Cd5MnCl12 (C2/m); r2SCAN + SOC; Mn orbital magnetic moment (spin quantization axis along b): 0.004 μB; orbital moment of Mn for a-axis magnetisation: 0.004 μB
Fe6Rh5Pd (Immm); r2SCAN + SOC; m_orb(Pd) for M ∥ c: 0.030 μB; Pd orbital magnetic moment (spin quantization axis along b): 0.027 μB
Sc2CoP (Amm2); r2SCAN + SOC; m_orb(Co) for M ∥ c: 0.057 μB
CsNa2TcO4 (I-42m); r2SCAN + SOC; m_orb(Tc) for M ∥ c: -0.065 μB; m_orb(O) for M ∥ c: 0.003 μB; orbital moment of Tc for a-axis magnetisation: -0.065 μB; orbital moment of O for a-axis magnetisation: 0.004 μB
ScCoIn2 (Cmcm); r2SCAN + SOC; orbital moment of Sc for a-axis magnetisation: -0.006 μB; m_orb(Sc) for M ∥ c: -0.009 μB; m_orb(Co) for M ∥ c: 0.068 μB
TaCoIrPt (Pmmm); r2SCAN + SOC; m_orb(Ta) for M ∥ c: 0.009 μB; m_orb(Co) for M ∥ c: 0.042 μB
VPdPt (Cmcm); r2SCAN + SOC; V orbital magnetic moment (spin quantization axis along [0.24 −0.02 1]): 0.028 μB; V orbital magnetic moment (spin quantization axis along [0.59 1 0.15]): 0.023 μB
CrNi9Al2 (P4/mmm); r2SCAN + SOC; m_orb(Cr) for M ∥ c: 0.002 μB; orbital moment of Cr for a-axis magnetisation: -0.003 μB